[LDA] hexagonal germanium dioxide (0001) surface, 7.6 Å film: calculated band gap = 2.52 eV [measured: bulk GeO2 (hexagonal, quartz type, P3121): band gap = 6.6 eV]